Simulation summary

| Compound | Space group | Case | Method | Remark | Substitution energy [eV] |
|---|---|---|---|---|---|
| lithium calcium hafnium fluoride Li2CaHfF8 | I-4, tetragonal | Pb_Li defect (site 2 of 2), 1-in-4 replacement | LDA | doubtful: it includes the strain energy of another functional's geometry | 6.05 |
| hcp Ni | - | Ga_Ni defect, 1-in-36 replacement | r²SCAN | - | -0.92 |
| tin silicide SnSi5 | Cmc2_1, orthorhombic | In_Si defect (site 2 of 5), 1-in-30 replacement | SevenNet-l3i5 (machine-learned potential) | - | 0.50 |
| HfZrTiS6 | P3m1 | P substituting for S (site 1 of 6), 1 in 24 | rVV10 | - | 2.61 |
| magnesium copper silicide MgCuSi | P31m, trigonal | Sn_Si defect (next to 6 Cu and 3 Mg), 1-in-9 replacement | GGA-PBEsol | - | 0.17 |
| A15 V3As | Pm-3n, cubic | W_V defect, 1-in-24 replacement | LDA | doubtful: it includes the strain energy of another functional's geometry | 0.75 |
| Ba3Hf2O7 | I4/mmm | Y substituting for Ba (9-fold site), 1 in 6 | GGA-PBEsol | doubtful | 0.96 |
| stannite Cu2HgGeS4 | I-42m | Zn substituting for Cu, 1 in 8 | GGA-PBEsol | - | 0.03 |
| ordered In0.375Ga0.25Al0.375As | P222, orthorhombic | Mg_In defect (site 2 of 3), 1-in-6 replacement | r²SCAN | - | 0.16 |
| yttrium vanadium oxide Y2VO5 | C2/c, monoclinic | Nb_V defect, 1-in-4 replacement | GGA-PBEsol | - | 0.25 |
| lanthanum vanadium oxide LaVO3 | Pnma, orthorhombic | P_O defect (5-fold site), 1-in-24 replacement | r2SCAN+D3(BJ) | not the ground state; doubtful: it includes the strain energy of another functional's geometry | 6.51 |
| In3P2Sb | Cm, monoclinic | Ga_In defect (site 1 of 6), 1-in-18 replacement | r²SCAN | - | 0.14 |
| CaSi2 | I41/amd | La substituting for Ca, 1 in 10 | r²SCAN | - | -0.98 |
| TaCo2Al | Fm-3m | Au substituting for Co, 1 in 16 | SevenNet-l3i5 (machine-learned potential) | - | 0.92 |
| A15 Mo3Al | - | Cr_Mo defect, 1-in-24 replacement | HSE | - | 1.62 |
| thortveitite-type In2Ge2O7 | C2/m, monoclinic | Ag_In defect, 1-in-6 replacement | rVV10 | doubtful: it includes the strain energy of another functional's geometry | 5.07 |